First-principles data

Within r2SCAN meta-GGA, Ge<sub>4</sub>IrRh<sub>3</sub> in Pm is found to have an unscreened free-carrier plasma energy ħω_p of 4.25 eV, a lowest of the three principal unscreened plasma energies of 2.55 eV, a ħω of the lowest plasmon of 20.57 eV, an α<sub>s</sub> (opaque sample) of 51 %, a visible light transmittance of a 10 nm film of 23 % and a hyperbolic bandwidth of 0.27 eV. In<sub>2</sub>PdPt<sub>3</sub>Y<sub>2</sub> in P3m1 was studied in r2SCAN meta-GGA, where its unscreened free-carrier plasma energy ħω_p equals 4.68 eV, its lowest of the three principal unscreened plasma energies equals 3.80 eV, its ħω of the lowest plasmon equals 12.21 eV, its −ε<sub>1</sub>/ε<sub>2</sub> at 633 nm equals 0.37, its α<sub>s</sub> (opaque sample) equals 39 % and its visible light transmittance of a 10 nm film equals 37 %. AuCu<sub>3</sub>Sn<sub>4</sub>Sr<sub>2</sub> in P-4m2 was studied in r2SCAN meta-GGA, where its unscreened free-carrier plasma energy ħω_p equals 5.57 eV, its lowest of the three principal unscreened plasma energies equals 4.62 eV, its ħω of the lowest plasmon equals 11.84 eV, its −ε<sub>1</sub>/ε<sub>2</sub> at 633 nm equals 0.76, its α<sub>s</sub> (opaque sample) equals 36 % and its visible light transmittance of a 10 nm film equals 44 %. Within r2SCAN meta-GGA, BaAg4In2 in I4/mcm is found to have an unscreened free-carrier plasma energy ħω_p of 4.97 eV, a lowest of the three principal unscreened plasma energies of 4.68 eV, a ħω of the lowest plasmon of 8.83 eV, a −ε<sub>1</sub>/ε<sub>2</sub> at 633 nm of 0.13, an α<sub>s</sub> (opaque sample) of 36 % and a visible light transmittance of a 10 nm film of 28 %. Ba<sub>3</sub>Ge<sub>4</sub>In<sub>4</sub> in Immm was studied in r2SCAN meta-GGA, where its unscreened free-carrier plasma energy ħω_p equals 3.41 eV, its lowest of the three principal unscreened plasma energies equals 2.99 eV, its ħω of the lowest plasmon equals 10.82 eV, its −ε<sub>1</sub>/ε<sub>2</sub> at 633 nm equals 0.11, its α<sub>s</sub> (opaque sample) equals 41 % and its visible light transmittance of a 10 nm film equals 21 %. Within r2SCAN meta-GGA, Zn3Sn in P-1 is found to have an unscreened free-carrier plasma energy ħω_p of 6.97 eV, a lowest of the three principal unscreened plasma energies of 5.62 eV, a ħω of the lowest plasmon of 12.59 eV, a −ε<sub>1</sub>/ε<sub>2</sub> at 633 nm of 0.82, an α<sub>s</sub> (opaque sample) of 21 % and a visible light transmittance of a 10 nm film of 10 %. Ga<sub>3</sub>GeSr<sub>2</sub> in Fmmm was studied in r2SCAN meta-GGA, where its unscreened free-carrier plasma energy ħω_p equals 2.31 eV, its lowest of the three principal unscreened plasma energies equals 2.03 eV, its ħω of the lowest plasmon equals 12.24 eV, its α<sub>s</sub> (opaque sample) equals 56 %, its visible light transmittance of a 10 nm film equals 21 % and its hyperbolic bandwidth equals 0.04 eV. La3Cu2In3 in P-62m was studied in r2SCAN meta-GGA, where its unscreened free-carrier plasma energy ħω_p equals 3.18 eV, its lowest of the three principal unscreened plasma energies equals 2.48 eV, its ħω of the lowest plasmon equals 11.98 eV, its −ε<sub>1</sub>/ε<sub>2</sub> at 633 nm equals 0.35, its α<sub>s</sub> (opaque sample) equals 39 % and its visible light transmittance of a 10 nm film equals 27 %. Au<sub>3</sub>InPd<sub>3</sub> in R-3m was studied in r2SCAN meta-GGA, where its unscreened free-carrier plasma energy ħω_p equals 4.56 eV, its lowest of the three principal unscreened plasma energies equals 3.93 eV, its −ε<sub>1</sub>/ε<sub>2</sub> at 633 nm equals 0.51, its α<sub>s</sub> (opaque sample) equals 36 %, its visible light transmittance of a 10 nm film equals 30 % and its hyperbolic bandwidth equals 0.00 eV. Within r2SCAN meta-GGA, Hf<sub>2</sub>MgN<sub>4</sub>Ti in Imma is found to have an unscreened free-carrier plasma energy ħω_p of 5.20 eV, a lowest of the three principal unscreened plasma energies of 5.00 eV, a ħω of the lowest plasmon of 14.56 eV, a −ε<sub>1</sub>/ε<sub>2</sub> at 633 nm of 0.54, an α<sub>s</sub> (opaque sample) of 44 % and a visible light transmittance of a 10 nm film of 77 %. C<sub>2</sub>RhSTi<sub>4</sub> in P-6m2 was studied in r2SCAN meta-GGA, where its unscreened free-carrier plasma energy ħω_p equals 3.15 eV, its lowest of the three principal unscreened plasma energies equals 1.92 eV, its ħω of the lowest plasmon equals 10.17 eV, its α<sub>s</sub> (opaque sample) equals 45 %, its visible light transmittance of a 10 nm film equals 24 % and its hyperbolic bandwidth equals 0.00 eV. Ga<sub>7</sub>Mg<sub>2</sub>Zn<sub>2</sub> in C2/m was studied in r2SCAN meta-GGA, where its unscreened free-carrier plasma energy ħω_p equals 6.52 eV, its lowest of the three principal unscreened plasma energies equals 5.44 eV, its ħω of the lowest plasmon equals 13.32 eV, its −ε<sub>1</sub>/ε<sub>2</sub> at 633 nm equals 1.2, its α<sub>s</sub> (opaque sample) equals 18 % and its visible light transmittance of a 10 nm film equals 10 %. BaLaRh4 in F-43m was studied in r2SCAN meta-GGA, where its unscreened free-carrier plasma energy ħω_p equals 4.04 eV, its ħω of the lowest plasmon equals 9.11 eV, its −ε<sub>1</sub>/ε<sub>2</sub> at 633 nm equals 0.54, its α<sub>s</sub> (opaque sample) equals 39 %, its visible light transmittance of a 10 nm film equals 26 % and its mean imaginary dielectric constant ε₂ due to interband transitions at wavelengths of 800 to 2500 nm equals 45. Mg<sub>2</sub>SiSr in P4/nmm was studied in r2SCAN meta-GGA, where its unscreened free-carrier plasma energy ħω_p equals 2.97 eV, its lowest of the three principal unscreened plasma energies equals 0.83 eV, its ħω of the lowest plasmon equals 11.84 eV, its onset of interband transitions equals 0.35 eV, its α<sub>s</sub> (opaque sample) equals 49 % and its visible light transmittance of a 10 nm film equals 16 %. Within r2SCAN meta-GGA, CuGa<sub>3</sub>Rh<sub>4</sub> in Pmmm is found to have an unscreened free-carrier plasma energy ħω_p of 4.33 eV, a lowest of the three principal unscreened plasma energies of 4.15 eV, a ħω of the lowest plasmon of 19.05 eV, an α<sub>s</sub> (opaque sample) of 44 %, a visible light transmittance of a 10 nm film of 25 % and a hyperbolic bandwidth of 0.00 eV. Ba4Bi2N in I4/mmm was studied in r2SCAN+rVV10, where its unscreened free-carrier plasma energy ħω_p equals 2.31 eV, its lowest of the three principal unscreened plasma energies equals 0.73 eV, its ħω of the lowest plasmon equals 1.11 eV, its spectral width of the transmission window above the plasmon equals 0.50 eV, its α<sub>s</sub> (opaque sample) equals 68 % and its visible light transmittance of a 10 nm film equals 46 %.